First-principles data

With r2SCAN+rVV10, we obtain for Ca<sub>7</sub>Sb<sub>3</sub>N<sub>2</sub> (space group I4/mmm) an electrons per atom (filled shells, Sb 5s) of 1.8, a band centre from the Fermi level (filled shells, Sb 5s) of -8.09 eV, an electrons per atom (filled shells, Sb 5p) of 4.8, a band centre from the Fermi level (filled shells, Sb 5p) of -1.16 eV, an electrons per atom (filled shells, N 2p) of 4.8 and a band centre from the Fermi level (filled shells, N 2p) of -1.18 eV.